First-principles data

[transition-state theory on r²SCAN+rVV10 (no better than guessing on published processes)] clean Cu(111) compared with amorphous SiO2 with an OH density of 4.1 nm⁻², initial uptake of bis(cyclopentadienyl)dimethylhafnium after the inhibitor (dimethylamino)trimethylsilane (100 Pa; a layer with a one-molecule gap in each cell wherever it stays), precursor gas at 10 Pa (remark: this method missed its lab check on sticking probabilities; first steps on ideal surfaces, not a film's selectivity; one patch of a glass that a learned potential made; the limits are for a further step that takes 1 s or no time; the slab has a lower form; this approach missed its lab check on selectivity; uptake on Cu(111) may be too high; uptake on SiO2 is rough): lower limit of log10 of the uptake rate on Cu(111) over that on SiO2 (150 °C) = 2.3, lower limit of log10 of the uptake rate on Cu(111) over that on SiO2 (250 °C) = 0.7, upper limit of log10 of the uptake rate on Cu(111) over that on SiO2 (150 °C) = 7.1, upper limit of log10 of the uptake rate on Cu(111) over that on SiO2 (250 °C) = 5.8